Task: estimate the r2SCAN+rVV10 result for Pb2TeS (P4/mmm) (remark: doubtful: the cell and its end members may not have kept one structure).
Answer: energy of mixing from PbS and PbTe in the Fm-3m structure 93.36 meV/atom